ZnF2(110) surface with one added formula unit of ZnF2, reaction Zn(PMe3)* + PMe3(g) → Zn(PMe3)2* at the added Zn atom (originally bonded to 5 F), 1.65 nm^2 surface supercell | HSE06-D3(BJ)//r2SCAN+rVV10 (remark: not checked against measurements; a state may be metastable) | reaction energy of the ligand's uptake: -1.23 eV
AlN(0001), with three F for every four top Al atoms, reaction Al(OCH3)* + F* + Si(CH3)3(OCH3)(g) → Al(OCH3)2* + SiF(CH3)3(g) at a top Al atom (originally bonded to 3 N and 3 F), 1.33 nm² cell | rev-vdW-DF2//r2SCAN+rVV10 (remark: not checked against measurements; a state may be metastable; the polar slab has an unscreened field) | reaction energy of the ligand's uptake: -0.58 eV
GaF3(01-12) surface with one added formula unit of GaF3, reaction Ga* + TMEDA(g) → Ga(TMEDA)* (TMEDA = tetramethylethylenediamine) at the added Ga atom (originally bonded to 6 F), 2.01 nm^2 surface supercell | rev-vdW-DF2//r2SCAN+rVV10 (remark: not checked against measurements) | reaction energy of the ligand's uptake: -3.07 eV
(10-10) LaCl3 surface, reaction La(CF3COO)2* + Cl* + CF3COOH(g) → La(CF3COO)3* + HCl(g) at a top La atom (originally bonded to 8 Cl), 1.96 nm^2 surface supercell | rev-vdW-DF2//r2SCAN+rVV10 (remark: not checked against measurements) | reaction energy of the ligand's uptake: -0.09 eV
β-ZrF4(100) with one added ZrF4 unit, reaction Zr* + F* + CH3COOH(g) → Zr(CH3COO)* + HF(g) at the added Zr atom (originally bonded to 6 F), 1.54 nm² cell | HSE06-D3(BJ)//r2SCAN+rVV10 (remark: not checked against measurements) | reaction energy of the ligand's uptake: -0.61 eV
bare amorphous Al2O3, reaction Al(OCH3)* + CH3OH(g) → Al(OCH3)2* + H* (on O) at a top Al atom (originally bonded to 3 O), 1.11 nm² cell | rev-vdW-DF2//r2SCAN+rVV10 (remark: not checked against measurements; one patch of a glass that a learned potential made) | reaction energy of the ligand's uptake: -1.97 eV
(01-12) InF3 surface, reaction In(PEt3)* + PEt3(g) → In(PEt3)2* at a top In atom (originally bonded to 6 F), 1.17 nm^2 surface supercell | ωB97M-V//r2SCAN+rVV10 (remark: not checked against measurements; a state may be metastable; crowded by its periodic images) | reaction energy of the ligand's uptake: -0.21 eV
GaN(0001) with 3 Cl per 4 outermost Ga atoms, reaction Ga* + Cl* + HI(g) → GaI* + HCl(g) at a top Ga atom (originally bonded to 3 N and 2 Cl), 1.05 nm^2 surface supercell | RPBE//r2SCAN+rVV10 (remark: not checked against measurements; the polar slab has an unscreened field) | reaction energy of the ligand's uptake: -0.10 eV
(110) CuCl surface, reaction Cu* + CO(g) → Cu(CO)* at a top Cu atom (originally bonded to 3 Cl), 1.60 nm^2 surface supercell | HSE06-D3(BJ)//r2SCAN+rVV10 (remark: not checked against measurements; the whole slab distorted, so it may not be the real surface) | reaction energy of the ligand's uptake: -0.81 eV
(010) YF3 surface, reaction Y* + F* + HBr(g) → YBr* + HF(g) at a top Y atom (originally bonded to 8 F), 1.66 nm^2 surface supercell | HSE06-D3(BJ)//r2SCAN+rVV10 (remark: not checked against measurements) | reaction energy of the ligand's uptake: -0.09 eV
SnF4(001), reaction SnH3* + F* + SiH4(g) → SnH4* + SiH3F(g) at a top Sn atom (originally bonded to 6 F), 1.65 nm² cell | rev-vdW-DF2//r2SCAN+rVV10 (remark: not checked against measurements; a state may be metastable) | reaction energy of the ligand's uptake: -0.13 eV
bare rutile SnO2(110), reaction Sn(dmae)2* + Hdmae(g) → Sn(dmae)3* + H* (on O) (dmae = 2-dimethylaminoethoxide) at a top Sn atom (originally bonded to 5 O), 1.29 nm² cell | ωB97M-V//r2SCAN+rVV10 (remark: not checked against measurements; a state may be metastable; crowded by its periodic images; sensitive to the slab's thickness; the last uptake includes an O atom's return to its site) | reaction energy of the ligand's uptake: -2.41 eV
Ga2O3(010) (β phase, bare surface), reaction GaCl3(N2H4)* + N2H4(g) → GaCl3(N2H4)2* at a top Ga atom (originally bonded to 3 O), 1.37 nm^2 surface supercell | ωB97M-V//r2SCAN+rVV10 (remark: not checked against measurements; a state may be metastable; the surface is metastable, as it has a lower form) | reaction energy of the ligand's uptake: -1.28 eV
(110) NiF2 surface, reaction NiH* + F* + SiH4(g) → NiH2* + SiH3F(g) at a top Ni atom (originally bonded to 5 F), 1.20 nm^2 surface supercell | ωB97M-V//r2SCAN+rVV10 (remark: not checked against measurements) | reaction energy of the ligand's uptake: 0.23 eV
α-AlF3(01-12), six-coordinated site, reaction Al(Me2amd)* + F* + H(Me2amd)(g) → Al(Me2amd)2* + HF(g) (Me2amd = N,N'-dimethylacetamidinate) at a top Al atom (originally bonded to 6 F), 1.92 nm^2 surface supercell | RPBE//r2SCAN+rVV10 (remark: not checked against measurements; a state may be metastable) | reaction energy of the ligand's uptake: 3.02 eV
(001) CuCl2 surface, reaction Cu* + Cl* + iPrOH(g) → Cu(OiPr)* + HCl(g) at a top Cu atom (originally bonded to 4 Cl), 1.67 nm^2 surface supercell | RPBE//r2SCAN+rVV10 (remark: not checked against measurements; a lower magnetic state may exist; its electronic state is in doubt) | reaction energy of the ligand's uptake: 1.13 eV